Simulation summary

r2SCAN+U predicts that the (110) surface of alpha-FeSO4 [Cmcm] (ending in O over S and 2 O, from the bulk band edges) has a conduction band minimum below the vacuum level of 5.1 eV.
r2SCAN+rVV10 with HSE06 band edges predicts that interstitial yttrium (Y_i) in AgYTe2 [P-42_1m] (in the growth limit that most favours this defect) (remark: further charges may be stable) has a formation energy with the Fermi level at midgap of 2.75 eV.
r2SCAN+rVV10 with HSE06 band edges gives a platinum vacancy (VPt) in PtRbCsH2 [R3m] (in the growth limit that most favours this defect) a formation energy with the Fermi level at midgap of 0.86 eV.
HSE06 hybrid DFT predicts that an yttrium substitutional on zirconium adjacent to a lanthanum substitutional on zirconium (YZr–LaZr) in ZrHfO4 [Pc] (chemically ordered alloy) (remark: the host may rearrange around La_Zr–Y_Zr(+1); the host may rearrange around La_Zr(+1)) has an E_bind (La_Zr^{+1} + Y_Zr^{0} ⇌ (La_Zr-Y_Zr)^{+1}, energy cost of separating the pair) of 0.82 eV.